Simulation summary

4H-SiC (P63mc), Ga on Si's site next to Ti on Si's site, 4H polytype, charge 0, spin 1/2, on the hexagonal site of Si and the quasi-cubic site of Si, about Cs symmetry, nucleus: C with 3 Si at 1.85 to 1.88 Å and 1 Ga at 2.02 Å, with the most spin, mean of 2 alike; HSE06 hybrid DFT (remark: probably depends on the cell's size); principal ¹³C hyperfine coupling constant of smallest magnitude -2.93 MHz; A(¹³C) principal value (second largest in magnitude) -3.21 MHz; largest-magnitude principal component of the carbon-13 HFC tensor 51.9 MHz; core-polarization contribution to the ¹³C isotropic hyperfine coupling constant -21.3 MHz